Simulation summary

InAl4GaN6 (space group Cm, no. 8) | PBE | mean separation ⟨d⟩ between gallium and its 4 closest neighbors 2.000 Å | mean separation ⟨d⟩ between aluminum and its 4 closest neighbors 1.918 Å